monoclinic BaPbCu4O6 (C2/m) | DFT (PBEsol) (remark: doubtful: the cell and its end members may not have kept one structure) | E_mix (ref. BaCu2O3 and PbCu2O3, both Cmmm) -0.918 meV atom⁻¹